Calculated properties

[AK13] In4Al3P4As3 [#160]: calculated smallest direct gap = 1.827 eV
[DD-r2SCANH] YScV2O8 [#82]: calculated smallest direct gap = 4.701 eV